First-principles data

| compound | system | theory | remark | In 1s binding energy shift in the initial-state approximation, relative to the In mean in the pristine film [eV] | change in the atom's initial-state In 1s binding energy on introducing the defect [eV] |
|---|---|---|---|---|---|
| amorphous In-Zn-O with In:Zn = 1:2 | In atom (bonded to 5 O; 2.29 Å from the defect) at an O vacancy (charge 0; the missing O was bonded to 2 In and 2 Zn; nearest metals Zn at 2.1 Å, Zn at 2.2 Å, In at 2.3 Å, In at 2.6 Å and Zn at 3.3 Å) | r²SCAN | not checked against measurements; a learned potential made the glass; with the core hole its sign may differ | 0.11 | 0.17 |